## Nb3W2Al (P4/mmm)
DFT (PBEsol) results
elastic tensor component C33: 304.1 GPa
elastic tensor component C44: 75.23 GPa
Drude ħω_p (rms average over x, y and z): 3.869 eV
ħω_p,ab: 3.896 eV
bare c-axis plasma frequency ωp,c: 3.814 eV
directionally averaged resistivity–mean free path product: 14.06 10⁻¹⁶ Ω m²

## BiSbTe₅ (Cm, monoclinic), -2% uniaxial strain along [010]
r²SCAN+D3(BJ) results
strain energy: 2.343 meV atom⁻¹
applied uniaxial stress (σ > 0 for tension): -1.014 GPa

## tetragonal BaO₂, -2% uniaxial strain along [100]
GLLB-SC results
calculated electronic band gap: 5.48 eV

## Ca2Pd2Zn (Immm)
optB88-vdW results
calculated electronic band gap: 0.00 eV